Simulation summary

- triclinic TaTi3AlCa5Si5O25 (P-1): hybrid DFT (HSE06) average volume per atom 11.5 Å³ per atom
- orthorhombic Al4Ni2Sc3 (Cmcm): DFT (r2SCAN) formation energy from the elements -0.64 eV atom⁻¹
- Ruddlesden–Popper Ti3Sr4O10, bromine interstitial defect (Br_i): r2SCAN, against HSE06's band edges donor transition level below the conduction band minimum 1.59 eV, acceptor energy level EA measured from the top of the valence band 1.77 eV, deepest defect transition level, from the nearer of the VBM and CBM 1.59 eV
- trigonal Bi4YTe7 (P-3m1): r2SCAN+rVV10 crystallographic density Dx 7.22 g/cm3, energy relative to competing phases 75 meV atom⁻¹, cohesive energy 3.13 eV atom⁻¹, density of states at the Fermi level 0.39 per eV per atom